When an O atom (bonded to 2 In and 2 Zn; 3.78 Å from the defect) at an O vacancy holding one H (charge +1; as H on metal; the missing O was bonded to 1 In, 1 Ga and 1 Zn; nearest metals Ga at 2.0 Å, In at 2.3 Å, Zn at 2.5 Å, Ga at 2.8 Å and Ga at 3.2 Å) in InGaZnO4 with an amorphous structure is calculated with HSE06 on r²SCAN geometries (remark: such values missed their lab check; a learned potential made the glass), the ¹⁷O quadrupolar coupling constant C_Q is -1.90 MHz.